Computed values

transition-state theory on PBEsol gives a single Al atom adsorbed at an A-type, square-microfaceted step of Zr(0001) (remark: the same calculation in r2SCAN+rVV10 missed its lab check on barriers; the prefactor is assumed, and may be tenfold off) a step-down rate per path via exchange with a step-edge atom at 25 °C of 6.2e+10 s⁻¹ and a step-down rate per path via exchange with a step-edge atom at 100 °C of 1.4e+11 s⁻¹.
r2SCAN meta-GGA gives N-on-O substitutional defect near the amorphous Al2O3/amorphous InGaZn4O7 heterointerface (a-InGaZn4O7 side, 6.4 Å from interface 1, local coordination 1 Ga + 1 In + 2 Zn) (remark: one site in one model; includes a wider rearrangement of the stack; not converged with the cell's size; the same calculation in HSE06 missed its lab check) a spacing of the (q/q−1) and (q+1/q) charge transition levels, U_eff = ε(q/q−1) − ε(q+1/q), at q = +3 of 0.44 eV and a spacing of the (q/q−1) and (q+1/q) charge transition levels, U_eff = ε(q/q−1) − ε(q+1/q), at q = +2 of 0.17 eV.
r2SCAN on r2SCAN+rVV10 geometries predicts that Mn in place of Ti paired with a vacancy of O at the head-to-tail 90° domain wall on (101) in tetragonal PbTiO3 (charge 0, defect at (0.5, 0.5, 0.5) and (0.5, 0.5, 0) of the non-polar parent's cell, one defect per 89 Å² of wall) (remark: not checked against measurements) has an E_bind (defect–wall, positive when attractive) of 0.328 eV and a magnitude of the defect energy difference between the two domains of 0.033 eV.
TASK on r2SCAN+rVV10 geometries predicts that a shorted capacitor of polar (Pca21) Hf0.5Zr0.5O2 (001) between Ti-ended TiN(111) electrodes (8 cation planes thick, ordered alloy, rock-salt TiN strained to fit the film, abrupt single-domain model, polarization counted from cubic fluorite, with Ta in place of all the outermost cations and 1/2 O added for each outermost cation at its top interface, polarized toward the top interface) (remark: not checked against measurements) has an electric field across the film thickness (negative when opposing the polarisation) of 1.7 MV/cm.
ωB97M-V//ωB97X-D3(BJ) gives the gas-phase reaction Mo(CH2CHCH2)Cp(CO)2 + AlH(CH3)2 → MoHCp(CO)2 + Al(CH2CHCH2)(CH3)2 (remark: not checked against measurements) a heat of reaction ΔH at 298 K of 127.1 kJ/mol, a reaction Gibbs energy Δ_rG at 100 °C and 1 bar of 116.7 kJ/mol, a reaction Gibbs energy Δ_rG at 200 °C and 1 bar of 113.5 kJ/mol, a reaction Gibbs energy Δ_rG at 300 °C and 1 bar of 110.2 kJ/mol and a reaction Gibbs energy Δ_rG at 400 °C and 1 bar of 106.8 kJ/mol.
RPBE//rev-vdW-DF2 predicts that the reaction 5/3 Ni2Al3(s) + NiCl2(g) → 13/3 NiAl(s) + 1/3 [AlCl3]2(g) (remark: this method missed its lab check, putting depositions too far uphill) has an electronic reaction energy ΔE_r of -3.74 eV, a free energy change of the reaction at 200 °C, 1 bar of each gas of -3.22 eV, a free energy change of the reaction at 300 °C, 1 bar of each gas of -3.12 eV and a free energy change of the reaction at 400 °C, 1 bar of each gas of -3.01 eV.
CCSD(T) with measured sublimation enthalpies gives the reaction Ir(cod)Cp(g) + 69/4 O2(g) → Ir(s) + 13 CO2(g) + 17/2 H2O(g) (cod: 1,5-cyclooctadiene) a reaction enthalpy ΔH at T = 298 K of -76.01 eV.
DFT-LDA gives an AP-stacked CdCl2-on-GaSe bilayer upon sliding from AbbA BaC to AbbA CbA stacking (stacking notation starts at the bottom, capitals mark anions, common in-plane lattice imposed on the layers) (remark: not checked against measurements) a peak interlayer shear stress (out of AbbA BaC stacking) of 244 MPa.
r2SCAN meta-GGA predicts that interphase-boundary diffusion of W along coincidence-matched Mo(110)/β-Si3N4(0001) (15:2 heterointerface supercell, azimuthal angle 19.5°, misfit strain of 3.6% and 1.5% accommodated in Si3N4) (remark: this method missed its lab check; an idealized interface) has an energy of W in the substitutional position above its ground-state configuration there of 0.00 eV, a substitutional tungsten–molybdenum vacancy pair energy relative to the most stable tungsten state there of 0.91 eV and a ΔE_int for W (interstitial or interstitialcy, relative to the most stable W state there) of 0.92 eV.
r2SCAN+rVV10 predicts that the reaction N-ZrCl2(NH2)* + NH3 → N-ZrCl(NH2)2* + HCl (co-reactant's ligand exchange; following N-H* + ZrCl4 → N-ZrCl3* + HCl and then N-ZrCl3* + NH3 → N-ZrCl2(NH2)* + HCl; the grafted Zr is bonded to one N and three NH2 of the surface) on NH2/NH-terminated β-Si3N4(0001) (6.0 and 6.0 nm⁻², respectively) (1.50 nm² supercell) (remark: this method missed its lab check on barriers) has an E_act (adsorbed reactants → TS) of 0.95 eV, an energy of the activated complex with the isolated reactants taken as zero of 0.44 eV, a reverse barrier from the adsorbed products of 0.86 eV and an overall E_a (max. rise from any state to a later state, incl. desorption) of 1.86 eV.
r2SCAN ΔSCF on r2SCAN+rVV10 geometries gives a surface Ru atom (bonded to H and 9 Ru, and to Ru of the adsorbate; 1.2 Å below the adsorbate-free surface's top heavy atom) beside intact adsorbed (benzene)(1,3-cyclohexadiene)ruthenium on (2×2)-O/Ru(0001) (0.25 ML, hcp hollow) (at a coverage of 0.99/nm²) (remark: its lab check passed, but had no case like this; partly dissociated, with a bond stretched by over 18%; at best metastable, as a reacted form is lower) a Ru 3d5/2 core-level binding energy (CLBE, Fermi-level reference, aligned to one measured peak) of 279.50 eV, a ΔBE(Ru 3d5/2) vs. the substrate peak of -0.50 eV, an initial-state contribution to the Ru 3d5/2 core-level shift relative to the substrate peak of -0.46 eV and a final-state component of the Ru 3d5/2 CLS (referenced to the substrate line) of -0.04 eV.
B3LYP-D4/C-PCM predicts that the second transition state in the aqueous cleavage of the Si-O bond of Si(OH)3-OC2H5 (a cluster model of deposited SiO2) by OH⁻ (3 further explicit waters, etchant at 1 mol/L, associative path; at this point: Si-O breaks) has a r(Si–O_leaving) of 2.412 Å and a magnitude of the imaginary vibrational frequency of 108 cm^-1.
r2SCAN meta-GGA predicts that Si diffusion along the coincidence interface of Mo(110) with Si-terminated 3C-SiC(111) (6:5 heterointerface supercell, azimuthal angle 19.5°, misfit strain of 2.3% and 0.2% accommodated in SiC) (remark: this method missed its lab check; an idealized interface) has an energy of Si in the substitutional position above its ground-state configuration there of 0.00 eV.
r2SCAN meta-GGA gives Sn substituting for W at the (114)[1-10] symmetric tilt grain boundary in C11b WSi2 (one solute atom per 0.82 nm²) (remark: not checked against measurements) a change in ideal work of separation per segregant atom, Rice-Wang thermodynamic model, segregant at its most favourable site on either fracture surface (negative if embrittling) of -3.66 eV, a segregation-induced change in ideal work of fracture per unit area, solute at its most stable site on either fracture surface of -0.72 J/m² and an E_seg^FS (substitutional in bulk WSi2 → lowest-energy site on either fracture surface, negative = bound) of -6.21 eV.
PBEsol on HSE06 geometries predicts that a lithium–carbon defect pair (Li_i–C_O) in β-Ga2O3 (#12) (charge 0, spin 1/2, on the O site with 4 Ga at a mean 2.01 Å, about C1 symmetry, nucleus: Ga with 5 O at 1.95 to 2.17 Å and 1 C at 2.05 Å, 2.05 Å from the atom with the most spin) (remark: this charge is never the stable one; the isotropic part lacks core polarization) has a ⁶⁹Ga isotropic hyperfine coupling of 58.1 MHz and an axial hyperfine coupling constant b of ⁶⁹Ga (with A∥ = a + 2b) of 10.1 MHz.
optB88-vdW//rev-vdW-DF2 predicts that the reaction SiCl4* → SiCl3* + Cl* on Si-terminated CoSi2(111) precovered with 0.7 iPr-dad per nm² (1.49 nm² cell, iPr-dad: 1,4-diisopropyl-1,4-diazabutadiene) (remark: the same calculation in rev-vdW-DF2 missed its lab check on clean surfaces' barriers; the clean surface's cell may differ in width; it binds differently on the clean surface) has a change in transition-state energy from the clean surface, with both energies relative to the gas of -0.37 eV.